Calculated properties

reaction MeCpH* → (MeCp)* + H* on Hf/N-terminated HfN(100), MeCpH: 1-methylcyclopentadiene by r2SCAN+rVV10//rev-vdW-DF2 (remark: not checked against measurements) -> reaction energy with each species adsorbed separately -0.66 eV
diffusion of the pair of substitutional Mo and a vacancy on Si sites along the Σ11 (113)[1-10] symmetric tilt grain boundary in fluorite NiSi2 by RPBE (remark: not checked against measurements; not relaxed in its magnetic state) -> lowest-direction migration energy relative to bulk -0.62 eV, migration barrier in the easiest direction minus the bulk's, plus the segregation energy -1.00 eV
wurtzite GaN with Gd on 33.3% of the cation sites, (0001) film at +1% biaxial strain, one quasi-random Ga32Gd16N48 cell, lowest unconstrained path found for polarization reversal in 48 formula units by DFT-PBEsol (remark: not checked against measurements) -> ΔEsw (switching barrier) 48.0 meV per formula unit
cubic NbC [Fm-3m], Ga diffusion by exchange with a vacancy, replacing niobium, with a niobium-site vacancy as its partner by RPBE on r2SCAN geometries (remark: not checked against measurements; the ideal crystal is unstable in this method; activation energies built on it missed their lab check) -> migration energy for three-dimensional diffusion 4.12 eV, energy of the highest solute–vacancy exchange transition state above the lowest-energy solute–vacancy pair 0.73 eV
gaseous CrCp2, name: bis(cyclopentadienyl)chromium by G0W0@ωB97X-D3(BJ)//ωB97X-D3(BJ) (remark: not checked against measurements) -> negative of the energy of occupied level 1 relative to vacuum, counted from the highest, degenerate levels grouped 5.4 eV, negative of the energy of occupied level 2 relative to vacuum, counted from the highest, degenerate levels grouped 6.5 eV, negative of the energy of occupied level 3 relative to vacuum, counted from the highest, degenerate levels grouped 7.0 eV, negative of the energy of occupied level 4 relative to vacuum, counted from the highest, degenerate levels grouped 7.9 eV, negative of the energy of occupied level 5 relative to vacuum, counted from the highest, degenerate levels grouped 8.8 eV, negative of the energy of occupied level 6 relative to vacuum, counted from the highest, degenerate levels grouped 9.1 eV
wurtzite GaN, Ru_i, charge +1, spin 1/2, about Cs symmetry, nucleus: N with 4 Ga at 1.92 to 2.03 Å and 1 Ru at 2.50 Å, 2.5 Å from the atom with the most spin by PBEsol on HSE06 geometries (remark: this charge is never the stable one; the sign means little, as η is near 1) -> ¹⁴N nuclear quadrupole coupling constant -0.40 MHz
zinc blende ZnSe [F-43m], Li_Zn-Al_Zn pair, charge 0, Cs symmetry, local vibrational mode: the 2nd highest of 6 by PBEsol at r2SCAN's lattice -> harmonic mode frequency ω (64-site supercell, Brillouin zone sampled at one point) 387 cm^-1
amorphous In2O3, O atom (neighbours In at 2.20 Å (which has 4 O), In at 2.23 Å (6 O), In at 2.32 Å (5 O), In at 2.42 Å (5 O); 2.43 Å from the defect) at an O vacancy holding one H (charge +1; as H on metal; the missing O was bonded to 3 In; nearest metals In at 2.1 Å, In at 2.2 Å, In at 2.3 Å, In at 3.1 Å and In at 3.2 Å) by LAK on r2SCAN geometries (remark: such values missed their lab check; a learned potential made the glass; the sign means little, as η is near 1) -> C_Q(¹⁷O) 2.18 MHz, asymmetry ηQ of the quadrupole coupling tensor 0.85
amorphous indium zinc oxide with an atomic In:Zn ratio of 5:1, In atom (with a share of the trapped electrons; neighbours O at 2.10, 2.25, 2.25, 2.44 and 2.44 Å; nearest metal In at 2.78 Å; 3.85 Å from the defect) at interstitial H (charge -1; as a hydroxyl; nearest metals In at 2.7 Å, In at 2.7 Å, In at 2.9 Å, In at 3.3 Å and In at 3.3 Å) by HSE06 ΔSCF on r2SCAN geometries (remark: not checked against measurements; a learned potential made the glass; metals trap two of the electrons, and in HSE06 such forms are almost never as stable as charge +1; includes a lasting rearrangement of the glass; without the cell's charged background, about 0.2 eV higher per unit of positive charge) -> In 3d core-level shift (CLS) from the mean In binding energy in the pristine film -0.16 eV
orthorhombic (Pca2_1) ZrO2(001) ferroelectric capacitor with Mo(110) electrodes at zero bias, 8 cation planes thick, bcc Mo strained to fit the film, abrupt single-domain model, polarization counted from cubic fluorite, with 1/2 O added and 1/2 H added for each outermost cation at its top interface, polarized toward the top interface, planes counted from the interface that the polarization points away from by r2SCAN+rVV10 (remark: not checked against measurements) -> Fermi-level density of states of cation layer 7 0.0044 per eV per cation, Fermi-level density of states of cation layer 8 0.064 per eV per cation
Ge at the Σ5 (310)[001] symmetric tilt grain boundary in fcc Ir, substituting for Ir 1.8 Å from the boundary plane, one solute atom per 0.94 nm² by DFT-r2SCAN (remark: this method missed its lab check) -> E_seg vs. substitutional solute in bulk Ir (E_seg < 0: segregation favored) -0.86 eV
cubic RhAl [Pm-3m], tensile loading in the [110] direction, uniaxial stress state by DFT-r2SCAN (remark: past the first instability in r2SCAN) -> length of the most stretched Rh–Al bond at 25% tensile strain 3.007 Å, length of the most stretched Rh–Al bond at 27.5% tensile strain 3.054 Å, length of the most stretched Rh–Al bond at 30% tensile strain 3.103 Å
perovskite CaTiO3 supercell of 8 formula units with 1 Ti replaced by In and another 1 by Nb, stress-free P1 structure, lowest-energy arrangement identified by HSE06 on r2SCAN+rVV10 geometries (remark: not checked against measurements) -> calculated electronic band gap 3.65 eV
4H-SiC, Si_C-Mg_Si pair, 4H polytype, charge -1, spin 1/2, on the quasi-cubic site of C and the quasi-cubic site of Si, about C3v symmetry, nucleus: C with 4 Si at 1.92 to 1.95 Å and 1 Mg at 2.41 Å, 4.82 Å from the atom with the most spin by DFT-HSE06 -> ¹³C Fermi contact term a 20.8 MHz, axial component b of the carbon-13 hyperfine tensor (A∥ = a + 2b) 0.31 MHz, local spin population from Voronoi analysis 0.004 electrons, spin-up minus spin-down s occupation in the atom's PAW sphere 0.003 electrons, net p-electron spin within the atom's projector augmented-wave sphere 0.001 electrons
orthorhombic HfO2 [Pca21], Y_Hf-Ti_Hf pair, charge 0, spin 1/2, about C1 symmetry, nucleus: O with 2 Hf at 2.13 to 2.25 Å, 1 Ti at 2.15 Å and 1 O at 2.25 Å, with the most spin by DFT-HSE06 (remark: a lower, rearranged state exists; the electron may be partly the host's own) -> net p-electron spin within the atom's projector augmented-wave sphere 0.507 electrons
hydroxylated α-cristobalite SiO2(101) (single silanols, 4.9 OH/nm²), band of the bend of OH bonded to Si (mixed with the Si-O stretch of OH bonded to Si; motion of the slab's own bonds; 5 modes per cell) at the reacting site after the step O-SiMe3* + Si2Cl6 → O-Si(SiCl3)Cl2* + SiMe3Cl (earlier: SiMe3(NMe2) binds at O-H and loses NMe2 as HNMe2; SiCl3 = trichlorosilyl), computational cell 1.6 nm² in area by r2SCAN+rVV10 (remark: not checked against measurements; the product may have lower forms) -> IR intensity per cell with the field normal to the surface 300 km/mol
reactant complex of the gas-phase abstraction Ti(N(CH3)2)3Cp + OH → Ti(CH3NCH2)(N(CH3)2)2Cp + H2O, doublet spin state by r2SCAN-D4//ωB97X-D3(BJ) (remark: not checked against measurements) -> ΔH(298 K) relative to separated reactants -182.4 kJ mol⁻¹
bimolecular gas-phase abstraction step Cl + Nb(CH3)3Cl2 → Nb(CH2)(CH3)2Cl2 + HCl by ωB97X-D3(BJ) (remark: a species has a lower, rearranged form) -> q_Hirshfeld(Nb) in product 1 0.76 e
gas-phase abstraction MoH2(EtCp)2 + OH → MoH2(cyclo[C(CH2CH2)CHCHCHCH])(EtCp) + H2O by transition-state theory with Eckart tunneling on ωB97M-V//ωB97X-D3(BJ) (remark: not checked against measurements) -> log10 of the high-pressure-limit rate constant (cm³ molecule⁻¹ s⁻¹) at 100 °C -13.4, log10 of the high-pressure-limit rate constant (cm³ molecule⁻¹ s⁻¹) at 200 °C -13.2, log10 of the high-pressure-limit rate constant (cm³ molecule⁻¹ s⁻¹) at 300 °C -13.1, log10 of the high-pressure-limit rate constant (cm³ molecule⁻¹ s⁻¹) at 400 °C -13.0
La/Ta co-substituted Pca2₁ HfO2 (La on 6.25% of cation sites, Ta on 6.25% of cation sites), Hf28La2Ta2O64 SQS (one configuration), (001) film strained biaxially by -2%, collective polarization reversal with role reversal of polar and spacer layers by DFT (LDA) (remark: not checked against measurements) -> ΔEsw (switching barrier) 54.5 meV per formula unit, total energy change on polarization reversal with the dopant configuration frozen -3.0 meV per formula unit, spontaneous polarisation along c, taken as half the switched charge 59.5 μC/cm2
interstitial N at the metastable form of the coincidence interface of NiAl(110) with N-terminated wurtzite AlN(000-1), most stable solute position, Γ = 1/0.93 atoms/nm², 8:11 interface supercell, twisted by 12.4°, AlN lattice strained 3.7% and -2.7% by DFT-r2SCAN (remark: an idealized interface, with no sites tried inside the AlN; the clean interface may be only metastable) -> Voronoi volume of the N solute 9.9 Å^3
amorphous InGaZnO_x (In/Ga/Zn molar ratio 1/3/2), O atom (bonded to 2 Ga and 2 Zn; 2.97 Å from the defect) at an O vacancy holding one H (charge +1; as H on metal; the missing O was bonded to 2 Ga and 1 Zn; nearest metals Ga at 1.8 Å, Zn at 2.0 Å, Ga at 2.8 Å, Zn at 3.3 Å and Ga at 3.5 Å) by HSE06 on r2SCAN geometries (remark: such values missed their lab check; a learned potential made the glass; includes a lasting rearrangement of the glass) -> C_Q(¹⁷O) -2.28 MHz
CH2NH adsorbed on Al/Cu-terminated η2-CuAl(001) (axes b < c < a) by rev-vdW-DF2 (remark: this method missed its lab check on binding energies) -> harmonic Gibbs free energy of adsorption at 10 Pa and 200 °C -0.83 eV, harmonic Gibbs free energy of adsorption at 10 Pa and 300 °C -0.56 eV, harmonic Gibbs free energy of adsorption at 10 Pa and 400 °C -0.29 eV
rhombohedral Al5Mo [R-3c], V_Al-O_i pair, 18e-site Al vacancy by LAK + defect scattering theory (remark: not checked against measurements) -> Tr(Δρ0)/(3c) (c → 0) 30.9 μΩ cm per at.%